Calculated properties

At the r2SCAN+U level, FeV2O6 [C2/m] (remark: the magnetic order is undecided) shows a magnetic moment of 0.0 Bohr magnetons per atom.